Computed values

When a (001)-oriented MoAlB MAB phase surface (t_film = 6.2 Å) is calculated with PBEsol, the E_surf is 3.05 J m-2.
When a (010)-oriented ordered PdGe0.5Si0.5 surface in P21/m (t_film = 7.0 Å) is calculated with PET-OMAD-S (machine-learned potential), the E_surf is 1.37 J m-2.
When a (10-10)-oriented TiTaC2 surface in R-3m (t_film = 4.5 Å) is calculated with PET-OMAD-S (machine-learned potential), the E_surf is 4.31 J m-2.
When a (11-20)-oriented InAlPSb surface in R3m (t_film = 10.8 Å) is calculated with PBE, the E_surf is 0.54 J m-2.
We ran PET-MAD-S 1.6 (machine-learned potential) on a (100)-oriented ordered Ta0.5Nb0.5N surface in Imm2 (t_film = 8.9 Å) and found that its E_surf is 3.39 J m-2.
We ran MACE-MPA-0 (machine-learned potential) on a (001)-oriented Ir2Pd3 surface in Immm (t_film = 13.6 Å) and found that its E_surf is 1.75 J m-2.
We ran PET-OMat-S (machine-learned potential) on a (111)-oriented fcc Co surface (t_film = 18.0 Å) and found that its E_surf is 2.06 J m-2. Experiment gives Co (Fm-3m) a mean surface energy of 2.282 J/m² (high temperature, near melting point).
When a (110)-oriented 3C-GaP surface (t_film = 11.5 Å) is calculated with MS2 (remark: doubtful: it includes the strain energy of another functional's geometry), the E_surf is 0.88 J m-2. When it is measured, the surface energy is 1.9 J/m² (zinc-blende, (110) face).
When a (010)-oriented ordered Hf0.5Ti0.5N surface in Pmmn (t_film = 6.6 Å) is calculated with MACE-MPA-0 (machine-learned potential), the E_surf is 1.37 J m-2.
When the (110) surface of CrFeNiCu in P4mm (6.9 Å film) is calculated with PBEsol, the E_surf is 2.58 J m-2.
When a (101)-oriented CuAl2-type Zr2Rh surface (t_film = 4.2 Å) is calculated with r2SCAN, the E_surf is 1.76 J m-2.
We ran SevenNet-0 (machine-learned potential) on a (001)-oriented rock-salt SrO surface (t_film = 15.6 Å) and found that its E_surf is 0.46 J m-2.
We ran SCAN on the (100) surface of Cu3In2AlO6 in C2/m (7.0 Å film) (remark: doubtful: it includes the strain energy of another functional's geometry) and found that its E_surf is 2.01 J m-2.
When a (110)-oriented thortveitite-type In2Si2O7 surface (t_film = 10.4 Å) is calculated with PBE+D3(BJ) (remark: doubtful: it includes the strain energy of another functional's geometry), the E_surf is 1.01 J m-2.
When a (010)-oriented NbVO5 surface in Cm (t_film = 5.6 Å) is calculated with RPBE (remark: doubtful: it includes the strain energy of another functional's geometry), the E_surf is 0.34 J m-2.
When the (110) surface of Cu4OS in P-43m (9.6 Å film) is calculated with PBE+U, the E_surf is 0.55 J m-2.
When a (100)-oriented Sc3In2GaN6 surface in C2/m (t_film = 9.7 Å) is calculated with r2SCAN, the E_surf is 2.00 J m-2.
When a (001)-oriented perovskite MgGeO3 surface in Pnma (t_film = 7.4 Å) is calculated with rigid-ion Morse (force field), the E_surf is 1.87 J m-2.
When a (0001)-oriented MoRu3 surface in P63/mmc (t_film = 8.6 Å) is calculated with PBEsol, the E_surf is 2.76 J m-2.
We ran MACE-MPA-0 (machine-learned potential) on the (110) surface of LaZn2 in Imma (7.9 Å film) and found that its E_surf is 1.01 J m-2.
When a (100)-oriented LaCuSb2 surface in P4/nmm (t_film = 6.5 Å) is calculated with PBE+D3 (remark: doubtful: it includes the strain energy of another functional's geometry), the E_surf is 1.13 J m-2.
When a (11-20)-oriented MgCu3 surface in R-3m (t_film = 8.1 Å) is calculated with revPBE (remark: doubtful: it includes the strain energy of another functional's geometry), the E_surf is 1.03 J m-2.
We ran PBE+D3(BJ) on a (010)-oriented ordered In0.6Ga0.4As surface in Cm (t_film = 6.4 Å) (remark: doubtful: it includes the strain energy of another functional's geometry) and found that its E_surf is 0.71 J m-2.
When a (001)-oriented TiMo2Si6 surface in C222 (t_film = 19.5 Å) is calculated with LDA (remark: doubtful: it includes the strain energy of another functional's geometry), the E_surf is 2.48 J m-2.